Simulation summary

| Formula | Symmetry | Functional | Result |
|---|---|---|---|
| orthorhombic barium palladium sulfide BaPdS2 | Cmcm | DFT (r2SCAN) | high-frequency dielectric constant 6.84; lowest zone-centre optical mode frequency 49 cm⁻¹; highest phonon frequency at Γ with the non-analytical term correction 337 cm⁻¹ |
| monoclinic thallium strontium chloride Tl3SrCl5 | Cm | DFT (r2SCAN) | high-frequency dielectric constant 3.99 |